Calculated properties

r2SCAN+rVV10 predicts that a surface N atom (bonded to Si, and to Ta of the adsorbate; accepting an H bond from N; level with the adsorbate-free surface's top heavy atom) beside the adsorbed product of the step N-TaCl4* + NH3 → N-TaCl3(NH2)* + HCl (earlier: TaCl5 binds at N-H and loses Cl as HCl) on β-Si3N4(0001) with 6.0 NH2 and 6.0 NH per nm² (coverage 0.67 per nm²) (remark: the product may have lower forms) has a bond length N-Si of 1.71 Å, a bond length N-Ta (to the adsorbate) of 1.82 Å and a hydrogen-bond length from H to its acceptor (accepted from N) of 1.75 Å.
PBEsol at r2SCAN's lattice gives the Ge_Si–N_i pair in diamond cubic silicon (q = +1, point group Cs) a bond length N-Si (the shortest at the defect, 64-site cell, one k-point) of 1.713 Å.
PBEsol at r2SCAN's lattice gives Ge on Si's site next to N on O's site in α-quartz SiO2 (P3221) (charge 0, C1 symmetry) a bond length N-Si (at the defect) of 1.722 Å.
r2SCAN+rVV10 predicts that an N atom (bonded to 3 Si, and to Ir of the surface) of intact adsorbed trisilylamine on Ir(111), with a quarter layer of O in fcc hollows (2×2) (coverage 0.98 per nm²) (remark: at best metastable, as a reacted form is lower) has a bond length N-Si of 1.81 Å, a bond length N-Ir (to the surface) of 2.37 Å and a height above the adsorbate-free surface's top heavy atom of 1.3 Å.
r2SCAN+rVV10 predicts that an N atom (in H3NSi3; bonded to 3 Si, and to Rh of the surface) of reacted trisilylamine (split into H3NSi3 (on Rh) and 6 × H (on Rh)) on bare (111)-oriented rhodium surface (adsorption density 1.01 nm⁻²) (remark: other products may be lower) has a bond length N-Si of 1.81 Å, a bond length N-Rh (to the surface) of 2.20 Å and a height above the adsorbate-free surface's top heavy atom of 2.2 Å.
r2SCAN+rVV10 gives an N atom (bonded to 3 Si, and to Si of the surface) of intact adsorbed trisilylamine on CoSi2(111) (bare, Si-Co-Si termination) (adsorption density 0.91 nm⁻²) (remark: at best metastable, as a reacted form is lower) a bond length N-Si of 1.82 Å, a bond length N-Si (to the surface) of 2.04 Å and a height above the adsorbate-free surface's top heavy atom of 2.2 Å.
r2SCAN+rVV10 gives an N atom (bonded to 2 Si and Sn; one of 2 alike) of gaseous bis(bis(trimethylsilyl)amido)tin (Sn(hmds)2) (free molecule) a bond length N-Si of 1.74 Å and a bond length N-Sn of 2.09 Å.
RPBE at r2SCAN's lattice gives the N_O–Si_In pair in bixbyite indium oxide (Ia-3, cubic) (defect charge 0, C1 point symmetry) (remark: the structure may be metastable in r2SCAN) a bond length N-Si (at the defect) of 1.729 Å and a mean distance from Si to 3 O neighbours (for the defect's Si) of 1.728 Å.